{"compound": "W3Tc", "space_group": "Pm-3n", "method": "PBE", "volume [Å³ per atom]": 15.7}